r²SCAN gives CLa2Sc2Si2 (space group I4/mmm, No. 139) a ΔEf of -0.8 eV/atom.
r²SCAN predicts that CuLaSi (space group P63/mmc, No. 194) has an average Bader charge of La of 1.55 e, an average Bader charge of Cu of -0.50 e and an average Bader charge of Si of -1.05 e.